Computed values

HfZr3N (#221) by LDA (remark: without LO-TO splitting) → highest-frequency Γ mode without LO–TO splitting 512 cm-1